DFT results

Formula	Space group	Theory	Modulus of elasticity in shear [GPa]	Elastic modulus (E) [GPa]
ThSc2	R-3m	r²SCAN	37	90
orthorhombic Sr2MgAs2	Ibam	r2SCAN+rVV10	23	60